Al8Ni4PtCo (P2/m, No. 10) | DFT-r2SCAN | density of states within about 0.4 eV of the Fermi level: 0.268 states/eV per atom
V3TaB4 (Pm, No. 6) | BEEF-vdW | density of states within about 0.4 eV of the Fermi level: 0.321 states/eV per atom
FeRbCl3 (Pm-3m, No. 221) | DFT-PBEsol (remark: doubtful: the average over energy may be far from the value at the Fermi level itself, and can even change the other way) | density of states within about 0.4 eV of the Fermi level: 0.834 states/eV per atom
Zr6GeSb2 (P-62m), P-62m order with 50% unlike pairs | DFT-HSE06 | density of states within about 0.4 eV of the Fermi level: 0.378 states/eV per atom